Zr2SSeTe2 (Pm, monoclinic), 2D form, 2-layer-thick film by HSE06+D3(BJ) (remark: doubtful) → calculated band gap 0.33 eV
SrNi2Ga2, (101) film, about 12 Å thick (on the ordered crystal's own axes) by MS-PBEl → WF 4.05 eV
anti-CdI2-type Ti2O, boron incorporated on the oxygen sublattice, sublattice concentration 1/9 by vdW-DF3-opt1 → electronic DOS in a window of about ±0.4 eV centered on the Fermi energy 0.566 states/eV per atom
InAl3Ga2Te3Se3 (Cm, monoclinic) by HSE06+D3(BJ) (remark: doubtful: it includes the strain energy of another functional's geometry) → energy of mixing ΔE_mix (reference states: InGa5Te3Se3 and InAl5Te3Se3, both in space group Cm) -5.670 meV atom⁻¹
CsRbNa2S2 (P4mm, tetragonal), neutral sodium vacancy, 48-atom host supercell by r2SCAN → average outward displacement of the defect's nearest neighbors 0.176 Å, maximum host-atom displacement 0.308 Å
Li2MnI5 (Cm), neutral Li vacancy, 32-atom cell by r2SCAN+rVV10 (remark: doubtful: the moment doesn't fit the electron count, so bands are partly filled on this k-mesh) → total magnetization of the cell 15.25 Bohr magnetons, maximum atom-resolved spin moment 4.083 Bohr magnetons
Cs3BiTe3 (R3m, rhombohedral) by TASK → average electron effective mass 0.60 m_0
Mg8YAg4 (C2/m, monoclinic), neutral magnesium-on-silver antisite defect, 26-atom host supercell, chemical potentials taken from the elemental phases by r2SCAN → formation energy E_f 0.39 eV
TiTa (P4/mmm), neutral Ti-on-Ta antisite (8-fold site), 32-atom cell by r2SCAN+SOC → electronic DOS in a window of about ±0.4 eV centered on the Fermi energy 1.605 states/eV per atom
Sc4N2Se3 (C2/m, monoclinic) by r2SCAN+SOC (remark: doubtful: it includes the strain energy of another functional's geometry) → ΔH_f -2.00 eV/atom
tetragonal BaO2 (I4/mmm, tetragonal), zirconium incorporated on the barium sublattice, sublattice concentration 1/16 by HSE06 (remark: doubtful: the cells may differ in a second way, such as a distortion that only some of them made, so their differences needn't come from the stated change) → calculated max. energy gap near E_F 4.176 eV, calculated energy gap between occupied and unoccupied states 4.176 eV
In3Ga5Se4S4 (P1), neutral Se vacancy (site 1 of 4), 32-atom cell by r2SCAN+rVV10 → calculated max. energy gap near E_F 0.834 eV, calculated energy gap between occupied and unoccupied states 0.834 eV
half-Heusler TaCoSn(1 1 0) surface, 10.4 Å thick film by r2SCAN → mean NN distance 2.491 Å, distance between the top and bottom atomic planes of the slab 8.831 Å, shortest interatomic distance d_min 2.394 Å
Na2HgSnSe4(1 0 0) surface (I-4, tetragonal), 16.8 Å thick film by LDA → calculated band gap 1.16 eV
Ga4NAs3 (Amm2, orthorhombic), neutral nitrogen vacancy, 32-atom host supercell by HSE06 → electronic DOS in a window of about ±0.4 eV centered on the Fermi energy 0.094 states/eV per atom
ScCd3InO6 (R3m, rhombohedral), neutral interstitial cadmium, 44-atom host supercell by HSE06 → calculated max. energy gap near E_F 1.223 eV, calculated energy gap between occupied and unoccupied states 0.000 eV